Computed values

At the r2SCAN with semicore states level, a Zn atom (bonded to 4 O at 1.89 to 2.07 Å) in a-InGaZnO<sub>4</sub> (low density, 4.75 g/cc) (defect-free, quenched sample 7) (remark: such values missed their lab check; a learned potential made the glass) shows a quadrupole coupling C_Q of ⁶⁷Zn of 24.3 MHz.